First-principles data

According to HSEsol, a neutral Cu-on-Au antisite in AuCuSn3 (space group P-1) (30-atom cell) has an average DOS within approximately ±0.4 eV of the Fermi level of 0.368 states/eV per atom.

According to HSE12s, the Ge_As defect (5-fold site) in ordered BaAg₂Sb₀.₅As₁.₅ (space group C222) (sublattice concentration 1/9) has an average DOS within approximately ±0.4 eV of the Fermi level of 0.285 states/eV per atom.

According to DFT-HSE06, neutral vanadium on the Ni site (site 1 of 3) in VNi₇ (space group P-6m2) (24 atoms per supercell) has an average DOS within approximately ±0.4 eV of the Fermi level of 0.604 states/eV per atom.

At the DFT-PBEsol level, the Cu_Co defect (next to 4 Al and 4 Co) in Co₃Al (space group Fm-3m) (sublattice concentration 1/24) shows an average DOS within approximately ±0.4 eV of the Fermi level of 1.163 states/eV per atom, a DOS spin polarization near EF of -64.58 %, a total spin moment per cell of 30.89 Bohr magnetons and a maximum local spin moment of 1.708 Bohr magnetons.

At the DFT-r2SCAN level, Pd₃C (space group P6₃22) shows an average DOS within approximately ±0.4 eV of the Fermi level of 0.408 states/eV per atom, a GH of 58.38 GPa, an aggregate Young's modulus Y (VRH) of 159.1 GPa, an elastic stiffness coefficient c11 of 262.6 GPa, an elastic stiffness coefficient c12 of 163.4 GPa and an elastic stiffness coefficient c13 of 155.1 GPa.

At the DFT-r2SCAN level, Mo substituting for V in rutile VO2 (space group P42/mnm) (1 in 8) shows an average DOS within approximately ±0.4 eV of the Fermi level of 0.370 states/eV per atom, a DOS spin polarization near EF of 97.07 %, a total spin moment per cell of 9 Bohr magnetons and a maximum local spin moment of 1.225 Bohr magnetons.

According to DFT-HSE06, YRh4Ga2Al (space group R-3m) has an average DOS within approximately ±0.4 eV of the Fermi level of 0.204 states/eV per atom.

According to DFT-r2SCAN, A15 Nb3Al (space group Pm-3n) has an average DOS within approximately ±0.4 eV of the Fermi level of 1.207 states/eV per atom.

According to DFT-HSE06, the Au_Ag defect in Nb₆PtAg (space group Pm-3) (sublattice concentration 1/4) has an average DOS within approximately ±0.4 eV of the Fermi level of 0.847 states/eV per atom.

According to DFT-r2SCAN, the Bi_Ga× defect in Sc₁₀Ga₃Bi₃ (space group P-62m) (32 atoms per supercell) has an average DOS within approximately ±0.4 eV of the Fermi level of 0.708 states/eV per atom.

According to DFT-PBEsol, a neutral Te-on-Ag antisite (site 2 of 5) in Ag7Te3Se (space group Cm) (33-atom cell) has an average DOS within approximately ±0.4 eV of the Fermi level of 0.352 states/eV per atom.

At the DFT-r2SCAN level, Sr₂Mg₃GaSn₄ (space group P-4m2) shows an average DOS within approximately ±0.4 eV of the Fermi level of 0.246 states/eV per atom.

According to DFT-PBEsol, the V_O× defect in Sc₆In₂O (space group Fm-3m) (36 atoms per supercell) has an average DOS within approximately ±0.4 eV of the Fermi level of 1.041 states/eV per atom.

At the v2-sregTM level, AlMoCN (space group P3m1) shows an average DOS within approximately ±0.4 eV of the Fermi level of 0.405 states/eV per atom.

According to DFT-r2SCAN, ordered FeSn₀.₇₅Ge₀.₂₅ (space group P4/mmm) has an average DOS within approximately ±0.4 eV of the Fermi level of 0.660 states/eV per atom.

At the DFT-HSE06 level, the V_Sc× defect (site 2 of 2) in Sc₄TiN₅ (space group I4/mmm) (50 atoms per supercell) shows an average DOS within approximately ±0.4 eV of the Fermi level of 0.073 states/eV per atom.

According to r2SCAN+rVV10, the V_La× defect (7-fold site) in La₃Pt₃Ge (space group P-1) (28 atoms per supercell) has an average DOS within approximately ±0.4 eV of the Fermi level of 0.648 states/eV per atom.

According to optB88-vdW, the Sb_Nb defect in Nb (sublattice concentration 1/54) has an average DOS within approximately ±0.4 eV of the Fermi level of 1.324 states/eV per atom.

At the mBEEF level, the W_Ta defect in TaNi₆Ga (space group P4/mmm) (sublattice concentration 1/4) (remark: doubtful: the average over energy may be far from the value at the Fermi level itself, and can even change the other way) shows an average DOS within approximately ±0.4 eV of the Fermi level of 0.452 states/eV per atom.

According to DFT-r2SCAN, the V_Al× defect in Sc₂FeAl₄Si₂ (space group I4/mmm) (36 atoms per supercell) has an average DOS within approximately ±0.4 eV of the Fermi level of 0.423 states/eV per atom.

At the MS-B86bl level, the Ni_Ca× defect in CaLaNi₄In₂ (space group Pmm2) (32 atoms per supercell) shows an average DOS within approximately ±0.4 eV of the Fermi level of 0.781 states/eV per atom.

According to TASK, a (100)-oriented surface of perovskite NaOsO₃ (10.7 Å thick film) has an average DOS within approximately ±0.4 eV of the Fermi level of 0.340 states/eV per atom.

At the TM level, the Cr_Co× defect in Nb₂Cr₃Co (space group R-3m) (24 atoms per supercell) shows an average DOS within approximately ±0.4 eV of the Fermi level of 1.249 states/eV per atom.

According to r2SCAN+SOC, a neutral Pt vacancy (9-fold site) in ThPtAl (space group P31m) (54-atom cell) has an average DOS within approximately ±0.4 eV of the Fermi level of 0.471 states/eV per atom.

At the DFT-PBEsol level, a neutral Mn vacancy in MnCo7 (space group P4/mmm) (32-atom cell) (remark: doubtful) shows an average DOS within approximately ±0.4 eV of the Fermi level of 1.390 states/eV per atom, a DOS spin polarization near EF of -34.04 %, a total spin moment per cell of 41.75 Bohr magnetons and a maximum local spin moment of 2.416 Bohr magnetons.

According to SG4, the Au_Mg defect in MgYCu (space group Pbcm) (sublattice concentration 1/8) has an average DOS within approximately ±0.4 eV of the Fermi level of 0.693 states/eV per atom.

At the LAK level, the Ga_Si defect in Ti₃FeAl₃Si₂ (space group P31m) (sublattice concentration 1/6) shows an average DOS within approximately ±0.4 eV of the Fermi level of 0.620 states/eV per atom.

According to DFT-PBEsol, a neutral Al vacancy (site 3 of 3) in AgAl5 (space group P4/mmm) (24-atom cell) has an average DOS within approximately ±0.4 eV of the Fermi level of 0.393 states/eV per atom.

At the DFT-PBEsol level, MgTaCu₄ (space group F-43m) shows an average DOS within approximately ±0.4 eV of the Fermi level of 0.679 states/eV per atom.

According to DFT-HSE06, LuNiPb (space group P-62m) has an average DOS within approximately ±0.4 eV of the Fermi level of 0.309 states/eV per atom.

At the MS-PBEl level, the Zr_Al defect (site 1 of 2) in D022 VAl₃ (sublattice concentration 1/27) (remark: doubtful: the average over energy may be far from the value at the Fermi level itself, and can even change the other way) shows an average DOS within approximately ±0.4 eV of the Fermi level of 0.293 states/eV per atom.

According to r2SCAN+SOC, the Pt_Cu× defect in Pt₂CuAl (space group I4/mmm) (32 atoms per supercell) has an average DOS within approximately ±0.4 eV of the Fermi level of 0.276 states/eV per atom.